Calculated properties

Formula & Symmetry & Method & G_VRH [GPa] & VRH-averaged elastic modulus E [GPa] & Elastic modulus C11 [GPa] & Elastic modulus C12 [GPa] & Elastic modulus C13 [GPa] & Elastic modulus C33 [GPa] \\
\hline
Nb₂AlAsS₄ & P3̄m1, No. 164 & PET-OMat-S (machine-learned potential) & 37.51 & 98.52 & 145.5 & 58.28 & 39.38 & 235.5 \\